compound & symmetry & system & theory & remark & result \\
\hline
reaction Ru(CH3C(CH)CHC(CH2)CH3)* → Ru* + CH3C(CH)CHC(CH2)CH3* on Ru(10-15) precovered with 13.3 O per nm² & - & simulation cell of 1.35 nm² in the surface plane & optB88-vdW//rev-vdW-DF2 & the same calculation in rev-vdW-DF2 missed its lab check on clean surfaces' barriers; the layer rearranges into a higher form than its reference, and a lower one may exist; the search may have missed a lower arrangement of the layer & forward activation barrier from the adsorbed reactant 4.94 eV; reverse E_a relative to isolated adsorbed products 4.33 eV \\
Si2Ti & Fddd & suspended (111)-oriented film, 1.24 nm in thickness,, shortest axis a, longest axis c, slab of 20 atomic planes terminated by Si on both sides, cut 0.28 Å above the next Si plane, top face carrying an ordered O layer at 4.4 atoms nm⁻² & DFT (r2SCAN) & partly reconstructed from the ideal cut & DOS at E_F per conductor atom 0.432 states/(eV atom) \\
incoming B atom adsorbed on Ir(111) with 21.3 B per nm² already on the surface & - & simulation cell of 1.03 nm² in the surface plane & rev-vdW-DF2 & the search may have missed a lower arrangement of the layer & net adsorbate charge (Bader partitioning of the electron density) -0.06 e; ΔΦ (after minus before adsorption) -0.09 eV; upper end of the adsorbate's harmonic vibrational spectrum 900 1/cm \\
Al2Pt & Fm-3m & substitutional Cd impurity at the Pt site, chemical potentials bounded by the elemental phases or spontaneous vacancy formation, competing compounds not considered & optB86b-vdW on r2SCAN geometries & not checked against measurements & dissolution energy of Cd from bulk Cd (Pt-rich) 3.14 eV; dissolution energy of Cd from bulk Cd (Al-rich) 0.49 eV \\